DFT results

RbCuZrS$_3$ (Cmcm)
functional: DFT-r2SCAN
energy change ΔE on giving off solid S: 1.80 eV per atom
first-step mass loss due to S release: 6.4 %

Ti$_3$ZnGa$_2$Al$_4$ (Cmmm)
functional: DFT-r2SCAN
V/N: 15.3 Å3/atom

ordered Cs$_{0.25}$Na$_{0.25}$Li$_{0.5}$N$_3$ (C2/m)
functional: DFT-r2SCAN
crystal density: 2.39 g/cm3
energy above the convex hull of competing phases: 101 meV/atom
cohesive energy (E$_{coh}$): 3.98 eV per atom

NaBa$_2$IO$_6$ (Fm-3m)
functional: DD-r2SCANH with spin-orbit coupling
theoretical E$_g$: 6.02 eV